With HSE, we obtain for Re on Ti's site in rutile TiO2 in P42/mnm (charge 0, spin 3/2, about D2h symmetry, nucleus: Ti with 6 O at 1.93 to 1.99 Å, 3.57 Å from the atom with the most spin, mean of 4 alike) (remark: hardly checked against measurements for such a metal; much of the isotropic part may be the PAW potential's error; the orbital term is left out, and may be large) a principal titanium-47 hyperfine parameter closest to zero of -0.52 MHz, a principal value of A(⁴⁷Ti) with the second-largest magnitude of -0.80 MHz, a ⁴⁷Ti hyperfine matrix eigenvalue with the largest absolute value of -1.36 MHz and a core-polarization contribution to the ⁴⁷Ti isotropic hyperfine coupling of 0.55 MHz.